Calculated properties

According to PW6B95-D3(BJ)//ωB97X-D3(BJ), the gas-phase ligand exchange Cu(dmap)2 + Zn(C2H5)2 → Cu(C2H5)(dmap) + Zn(C2H5)(dmap) (dmap: 1-dimethylamino-2-propoxide) (remark: not checked against measurements) has a reaction enthalpy ΔH_r (298 K) of 43.9 kJ mol⁻¹.

According to rev-vdW-DF2, the reaction AlH3(N(CH3)3)* → AlH3* + N(CH3)3* on Al/Rh-terminated RhAl(110) precovered with 3.0 CH2CHCH2 per nm² (in-plane cell area 1.01 nm²) (remark: this method missed its lab check on clean surfaces' barriers; only an estimate, as no saddle converged) has an intrinsic activation energy of the surface step, from the adsorbed reactant of 0.70 eV, an E_a,app (from the gas-phase reactant) of -1.62 eV and a transition-state destabilization relative to the clean surface, both energies referenced to the gas (positive = less stable) of 0.66 eV.

According to G0W0@ωB97X-D3(BJ)//ωB97X-D3(BJ), gaseous MgCp(iPr) (name: (cyclopentadienyl)(isopropyl)magnesium) has a negative of the energy of occupied level 1 relative to vacuum, counted from the highest, degenerate levels grouped of 8.2 eV.

According to binary-encounter-Bethe (BEB) theory on G0W0 levels//ωB97X-D3(BJ), gaseous (SiMe2O)3 (name: hexamethylcyclotrisiloxane) (remark: not checked against measurements) has a σ_ion (total, electron impact, 100 eV) of 31.6 Å², a σ_ion (total, electron impact, 200 eV) of 25.1 Å², a σ_ion (total, electron impact, 500 eV) of 14.7 Å² and a σ_ion (total, electron impact, 1000 eV) of 8.93 Å².

According to r2SCAN on HSE06 geometries, Sb on Ga's site in zinc-blende GaP (space group F-43m) (charge -1, spin 1/2, about C3v symmetry, nucleus: P with 4 Ga at 2.36 to 2.37 Å, 6.65 Å from the atom with the most spin, mean of 3 alike) has a net unpaired spin inside the atomic Voronoi polyhedron of 0.010 electrons.

At the r2SCAN with half a core hole level, an O atom (neighbours Ga at 1.91 Å (which has 5 O), In at 2.04 Å (5 O), In at 2.07 Å (5 O); 3.92 Å from the defect) at an O vacancy (charge +2; the missing O was bonded to 3 In and 1 Ga; nearest metals Ga at 1.8 Å, In at 2.1 Å, In at 2.1 Å, In at 2.6 Å and Ga at 3.8 Å) in indium gallium oxide (amorphous, 2 In per 1 Ga) (remark: such values missed their lab check; a learned potential made the glass; includes a lasting rearrangement of the glass) shows an O K-edge onset energy relative to that of the same atom in the defect-free cell of -0.18 eV and a defect-induced shift of the same atom's O K-edge absorption centroid of 0.07 eV.

At the LAK on r2SCAN geometries level, an O atom (bonded to 1 In, 1 Ga and 1 Zn; 3.11 Å from the defect) at an O vacancy holding two H (charge 0; as two H on metals; the missing O was bonded to 1 In, 2 Ga and 1 Zn; nearest metals Ga at 2.0 Å, Ga at 2.2 Å, In at 2.3 Å, Zn at 2.8 Å and Ga at 3.4 Å) in amorphous In-Ga-Zn oxide (In:Ga:Zn = 2:3:1) (remark: such values missed their lab check; a learned potential made the glass) shows a ¹⁷O quadrupole coupling constant (C_Q) of 4.17 MHz.

According to RPBE on r2SCAN+rVV10 geometries, a short-circuited RuO2(100)/Hf0.5Zr0.5O2(001)/RuO2(100) capacitor with a polar Pca2_1 film and O-terminated electrodes (8 cation planes thick, ordered alloy, rutile RuO2 strained to fit the film, abrupt single-domain model, polarization counted from cubic fluorite, with 1/2 O removed and 1/2 F added for each outermost cation at its top interface, at the top electrode) (remark: the same calculation in r2SCAN+rVV10 missed its lab check; an electrode reconstructed; sensitive to spin; includes any change in the interface's bonding) has an n-type SBH difference between polarization states (away from minus toward the electrode) of 0.85 eV.

According to r²SCAN, tungsten on the platinum sublattice at the γ_us configuration for (111) slip by 1/6[11-2] in Pt (space group Fm-3m) has a tungsten Bader net charge at the nearest site to the fault plane of 1.52 e, a d_NN(W), site closest to fault plane of 2.716 Å, a tungsten Bader net charge away from the fault (bulk-like site) of 1.53 e, a nearest-neighbor distance of W far from the fault of 2.729 Å and a relaxation volume far from the fault of 0.0 Å³.

At the rev-vdW-DF2 level, CH3COOH adsorbed on bare Nb(110) (coverage 0.81 × 10¹⁴ cm⁻², molecular state) (remark: at best metastable, as a reacted form is lower in r2SCAN+rVV10) shows a shortest adsorbate–surface C–Nb distance of 2.26 Å.

At the transition-state theory on r2SCAN+rVV10 level, the reaction Al-O + NH3 → Al-NH2 + H-O of one molecule with one Al-O bond in non-crystalline LaAlO3 (single typical site, bond length 1.79 Å, target Al coordination: 4 O, leaving O coordination: 2 Al and 1 La, angles to the bond at O: 93°, 126°) (remark: not checked against measurements; a learned potential made the glass; other bonds change too; the search is unsure in glasses with a metal; includes the molecule's move from another atom, where it may react more easily; the attacked bond doesn't fully break; no tunnelling or back reaction) shows a log10(k/s⁻¹) at 400 °C, with the molecule already next to the bond of 5.2 and a log10(k/s⁻¹) at 900 °C, with the molecule already next to the bond of 8.8.

At the LAK with a full core hole on r2SCAN geometries level, an O atom (neighbours Zn at 1.89 Å (which has 3 O), Zn at 1.98 Å (4 O), Zn at 2.13 Å (4 O), Zn at 2.15 Å (4 O); 1.61 Å from the defect) at an O vacancy (charge +2; the missing O was bonded to 4 Zn; nearest metals Zn at 1.9 Å, Zn at 1.9 Å, Zn at 2.1 Å, Zn at 2.3 Å and Zn at 3.4 Å) in amorphous In-Zn oxide (In:Zn = 1:5) (1 eV broadening, energy scale calibrated to ZnO's measured peak) (remark: not checked against measurements; a learned potential made the glass; includes a lasting rearrangement of the glass) shows an O K-edge XAS peak cross-section (1st of 2 peaks) of 1.09 Mb and an oxygen K-edge photoabsorption cross section at peak 2 of 2 of 0.46 Mb.

According to r²SCAN, an In atom (with a share of the trapped electrons; neighbours O at 2.07, 2.22 and 2.33 Å; nearest metal In at 3.06 Å; 4.11 Å from the defect) at interstitial H (charge -1; as a hydroxyl; nearest metals In at 2.3 Å, In at 2.4 Å, In at 2.7 Å, In at 2.9 Å and In at 2.9 Å) in amorphous In-Ga oxide (In:Ga = 3:1) (remark: such values missed their lab check, which had only other elements; a learned potential made the glass; metals trap two of the electrons, and in HSE06 such forms are almost never as stable as charge +1) has an indium-115 quadrupolar coupling C_Q of -355 MHz and an electric-field-gradient (EFG) asymmetry η of 0.48.

At the HSE06-D3(BJ)//r2SCAN+rVV10 level, the ligand transfer F* + SiHCl(CH3)2 → Cl* + SiHF(CH3)2, which hands Cl to a top Hf atom (originally bonded to 6 F) on non-crystalline HfOF2 (surface area of 1.39 nm² per cell) (remark: not checked against measurements; one site of one small amorphous model) shows an E_ads of the reactant prior to reaction (more negative = stronger binding) of -0.99 eV, an energy of the separated products relative to the separated reactants of -0.13 eV, an energy of reaction from the isolated reactants to the adsorbed products, without desorption of -0.80 eV and a product desorption energy of 0.67 eV.

According to DD-PBE0 on HSE06 geometries, a substitutional Fe impurity at the Al site in 2H-AlN (charge -1, spin 2, about Cs symmetry, nucleus: Al with 4 N at 1.84 to 1.91 Å, 3.09 Å from the atom with the most spin) (remark: the isotropic part lacks core polarization) has a ²⁷Al Fermi contact coupling A_iso of 2.08 MHz and a ²⁷Al anisotropic hyperfine constant b (A∥ = a + 2b) of 0.63 MHz.

According to r2SCAN with half a core hole, an O atom (neighbours Ga at 1.77 Å (which has 3 O), In at 2.18 Å (5 O), In at 2.21 Å (5 O); 2.66 Å from the defect) at an O vacancy (charge +2; the missing O was bonded to 1 In, 1 Ga and 2 Zn; nearest metals Ga at 2.4 Å, In at 2.5 Å, Zn at 2.5 Å, Zn at 2.8 Å and Ga at 3.2 Å) in amorphous InGaZnO4 of low density (5.53 g/cm³) (remark: such values missed their lab check; a learned potential made the glass) has an O K-edge onset energy relative to that of the same atom in the defect-free cell of -0.45 eV and a defect-induced shift of the same atom's O K-edge absorption centroid of -0.28 eV.